DFT results

Task: estimate the r2SCAN+D3(BJ)-ATM result for MgZnO2 in R3m (+2.4% equibiaxial strain in (0001), other strain components zero) (remark: without LO-TO splitting).
Answer: ω_max(Γ) 533 cm^-1

Task: estimate the PBE result for Cd2SeTe in R3m (+2.4% equibiaxial strain in (0001), other strain components zero).
Answer: lowest optical-branch frequency at the BZ center (negative for an imaginary mode) 33.56 cm^-1